SbB7N8 (Pmm2), on the lattice of AlB7N8 by PBE+D3(BJ) => calculated band gap 0.0 eV